We ran r2SCAN-D4//ωB97X-D3(BJ) on the insertion reaction VOCl3 + SiF2 → VO(SiClF2)Cl2 in the gas phase (remark: the same calculation in ωB97M-V missed its lab check on transition metals' reaction enthalpies; a species has a lower, rearranged form) and found that its reaction enthalpy at 298 K is -116.3 kJ/mol.
We ran DD-r2SCAN on the complex formed by Li substituting for Ga and Sc substituting for Ga in wurtzite gallium nitride (P63mc, No. 186) (spin state with total moment 3 μB for defect charge +1 and 2 μB for defect charge 0) (remark: the same atoms are lower as another defect; the spin is unsure) and found that its transition level above valence band (+1/0) is 0.32 eV and its transition level below conduction band (+1/0) is 3.37 eV.
When a bilayer of GaSe-type In2SSe (S-In-In-Se from the bottom) in AbbA CbbC stacking (stacking sequence read from the bottom up, capital letters denote anions) is calculated with HSE06-D3(BJ) on r2SCAN+rVV10 geometries (remark: not checked against measurements; sensitive to the layer spacing, which this method didn't relax), the energy relative to AbbA BaaB stacking is -5.70 meV per unit cell.
We ran HSE06 (partly with r2SCAN force constants) + T-matrix on Na substituting for Si in 4H-silicon carbide (polytype 4H, cubic (k) Si lattice site, charge state q = -3) (remark: not checked against measurements; the defect's scattering is probably a little low; a charged defect's resonance can depend on the cell's size; from a small supercell, whose images affect the defect strongly) and found that its lowest resonant phonon-scattering frequency (sharp or broad, from the scattering phase shifts) is 6.1 THz.
We ran DFT-HSE06 on the complex formed by Ge substituting for Si and Hf substituting for Si in beta-silicon nitride (ground-state configuration in each charge state) (remark: the pair may not be bound; not checked against measurements) and found that its relaxation volume (charge 0) is 16.2 Å³, its slope of the formation energy with tensile biaxial strain in the (001) plane (charge 0) is -337 meV/%, its slope of the formation energy with tensile strain under uniaxial stress along [100] (charge 0, minimum over orientations) is -151 meV/% and its slope of the formation energy with tensile strain under uniaxial stress along [100] (charge 0, maximum over orientations) is -69 meV/%.
We ran HSE06 ΔSCF on r2SCAN geometries on the complex formed by Ca substituting for Al and Ge substituting for Al in alpha-alumina (charge 0, atom: Ca with 6 O at 2.07 to 2.33 Å, part of the defect) (remark: such values missed their lab check, which had only other elements) and found that its core-level Ca 2p binding-energy shift (relative to Ca on Al's site at charge -1) is 0.59 eV.
When Ir diffusion via vacancies in tetragonal tungsten disilicide (I4/mmm, No. 139) (Ir substituting for Si together with an Si vacancy as the initial state, whose lowest-energy solute-vacancy complex places Ir on an W site) is calculated with DFT-r2SCAN (remark: this method missed its lab check; may not be converged with the cell's size; an upper bound; sensitive to the numerical settings), the activation energy of diffusion at a fixed vacancy concentration is 0.34 eV.
We ran PBEsol ΔSCF on HSE06 geometries on an O atom (bonded to 1 Si at 1.59 Å and 1 Hf at 2.08 Å with an angle of 131°; 2.5 Å from the defect's centre; 0.5 Å into the amorphous SiO2 from the interface) at interstitial H (charge -1; 0.4 Å into the amorphous SiO2 from the interface) in a stack of a-HfO2 on a-SiO2 (remark: atoms' shifts narrowly missed their lab check; one small model of the interface; includes a wider rearrangement of the stack; includes this model's interface dipole) and found that its core-level O 1s binding-energy shift (relative to the mean line inside the amorphous HfO2 without the defect) is -0.04 eV, its initial-state part of the O 1s shift (relative to the mean line inside the amorphous HfO2 without the defect) is -0.79 eV and its final-state (screening) part of the O 1s shift (relative to the mean line inside the amorphous HfO2 without the defect) is 0.75 eV.
We ran DFT-r2SCAN on an O atom (bonded to 2 Ga and 1 Zn; 3.72 Å from the defect) at interstitial H (charge +1; as a hydroxyl; nearest metals Ga at 2.4 Å, Zn at 2.6 Å, Ga at 2.7 Å, Zn at 2.9 Å and Ga at 3.1 Å) in amorphous Ga-Zn-O with Ga:Zn = 1:1 (remark: not checked against measurements; a learned potential made the glass; without the cell's charged background, about 0.2 eV higher per unit of positive charge; with the core hole its sign may differ) and found that its initial-state O 1s binding-energy shift (relative to its element's mean in the defect-free film) is 0.09 eV and its initial-state O 1s binding-energy shift (relative to the same atom without the defect) is 0.18 eV.
We ran DFT-r2SCAN on a single N atom inserted into amorphous Ru80P20 (ground-state site, average across supercells) (remark: a learned potential made the glass) and found that its distance from N to the nearest host atom is 1.93 Å and its coordination number of N is 4.3.
When monoclinic (P21/c) HfO2 with La on 12.5% of the cation sites and compensating vacancies on 3.12% of the O sites (clamped to the polar phase's (001) plane at +2% biaxial strain, in its own lowest orientation, one quasi-random Hf28La4O62 cell) is calculated with r2SCAN+rVV10, the volume per cation site is 35.77 Å³ and the mean in-plane stress (positive if tensile) is 0.2 GPa.
We ran ωB97M-V/C-PCM//B3LYP-D4 on the Ge(GeH3)(OH)2-GeH3 + HF reaction in water (Ge-Ge cleavage, Ge cluster model) (1 M etchant, 6 more waters treated explicitly, associative channel) (remark: this method missed its lab check; the change with temperature is unreliable; ωB97M-V's barriers for Ge and SiGe are far above those from measured etch rates) and found that its log10 of the Eyring rate per bond in s⁻¹ (80 °C, 1 mol/L of etchant) is -8.3.
When an interstitial Pd atom in alpha-quartz germanium dioxide (in the lowest-energy configuration along its migration path) is calculated with DFT-r2SCAN (remark: a rival form or path lies close; not checked against measurements), the lowest principal value of the elastic dipole (positive if it expands the crystal) (charge +2, Fermi level at the valence band top) is -1.7 eV, the middle principal value of the elastic dipole (positive if it expands the crystal) (charge +2, Fermi level at the valence band top) is 1.6 eV and the highest principal value of the elastic dipole (positive if it expands the crystal) (charge +2, Fermi level at the valence band top) is 5.6 eV.
We ran HSE06 ΔSCF on r2SCAN geometries on an In atom (neighbours O at 2.08, 2.13, 2.18 and 2.29 Å; H at 1.81 Å; nearest metal In at 3.09 Å; 1.81 Å from the defect) at an O vacancy holding one H (charge +1; as H on metal; the missing O was bonded to 3 In and 1 Zn; nearest metals In at 2.0 Å, In at 2.3 Å, Zn at 2.6 Å, In at 2.7 Å and In at 3.6 Å) in amorphous In-Zn-O with In:Zn = 1:3 (remark: not checked against measurements; a learned potential made the glass; without the cell's charged background, about 0.2 eV higher per unit of positive charge) and found that its core-level In 3d binding-energy shift (relative to its element's mean in the defect-free film) is 0.18 eV.
When La on Zr's site next to a vacancy of O in HfZrO4 (Pc) (polar orthorhombic phase, Hf and Zr in alternate (001) planes, charge 0, spin 1/2, on the O site with 1 Hf and 2 Zr at a mean 2.11 Å, about C1 symmetry, nucleus: O with 2 Hf at 2.05 to 2.13 Å and 1 Zr at 2.17 Å, 2.13 Å from the atom with the most spin) is calculated with PBEsol on HSE06 geometries, the isotropic ¹⁷O hyperfine coupling a is -6.80 MHz, the axial ¹⁷O hyperfine coupling b (A∥ = a + 2b) is -1.49 MHz, the quadrupole coupling eQVzz/h of ¹⁷O is 2.05 MHz and the net spin on the atom (in its Voronoi cell) is 0.033 electrons.
When the reaction Si-O + NH3 → Si-NH2 + H-O of one molecule with one Si-O bond in vitreous La2Si2O7 (at a 1.71 Å scissile bond chosen as representative, where the attacked silicon has 4 O ligands and the leaving oxygen binds 2 Si and 1 La at 88° and 127° to the bond) is calculated with transition-state theory on r2SCAN+rVV10 (remark: not checked against measurements; a learned potential made the glass; other bonds change too; the search is unsure in glasses with a metal; the highest of 2 saddles; rough, as the saddle's unstable mode wasn't resolved; includes a lasting rearrangement of the glass; a higher saddle may lie on the way; no tunnelling or back reaction), the log10 of the rate per bond in s⁻¹ (in equilibrium with the gas at 1 bar, 400 °C) is -10.7 and the log10 of the rate per bond in s⁻¹ (in equilibrium with the gas at 1 bar, 900 °C) is -4.0.